Computed values

NaLiBi₂Te₄ (space group I-4m2) (superlattice period 1 + 1) was studied in PET-OMat-S (machine-learned potential), where its energy of formation equals -0.48 eV/atom.
Within r2SCAN+D3(BJ), a sheet of SnS2 (two layers, parallel, S over a deeper S) is found to have an ionization energy of 7.07 eV.
Within LDA, CdHgZn₂Te₄ (space group P3m1) (superlattice period 1 + 1) is found to have a hole mass (harmonic mean over directions) of 0.117 m_e, a shear modulus (Hill average) of 18.94 GPa, a Young's modulus (Hill average) of 50.34 GPa, an elastic constant C11 of 73.81 GPa, an elastic constant C12 of 37.78 GPa and an elastic constant C13 of 31.48 GPa.
Sn₂SSeTe₂ (space group P3m1) was studied in PBE+D3(BJ), where its volume equals 26.8 Å³/atom.
CoPtNi₂ (space group P2/m) was studied in PBE, where its theoretical band gap equals 0.00 eV.
A nanosheet of tungsten dioxide (bilayer, one layer rotated by 180°, O at the hollow site) was studied in PBE, where its theoretical smallest direct gap equals 1.721 eV.
cubic barium titanate was studied in B3LYP, where its theoretical band gap equals 3.50 eV. In the lab, it shows a band gap of 3.41 eV (thermal gap from high-temperature equilibrium conductivity (above 600 C), conductivity minimum vs PO2).
hcp palladium was studied in RPBE, where its theoretical band gap equals 0.00 eV. In the lab, Pd (phase not stated) shows a band gap of 0 eV (a metal, no gap).
zinc-blende AlP (space group F-43m) was studied in GFN1-xTB (tight binding), where its Vickers hardness (empirical estimate) equals 5.718 GPa, its longitudinal speed of sound in a polycrystal equals 7.319 km/s, its transverse speed of sound in a polycrystal equals 4.114 km/s and its elastic Debye temperature equals 490.1 K. In experiments on it, the microindentation hardness is 5.5 GPa and the Debye temperature is 687 K (300 K).
Within PET-OMat-S (machine-learned potential), TiAlW₄ (space group Cmmm) (superlattice period 1 + 1) is found to have a volume of 16.0 Å³/atom.
Within WC, a nanosheet of platinum diselenide (bilayer, 0° twist, Se atop Pt) is found to have an electron affinity of 4.51 eV.
Within MACE-MPA-0 (machine-learned potential), SnPbSTe (space group Pm) (1 + 1 superlattice) is found to have a bulk modulus of 24 GPa.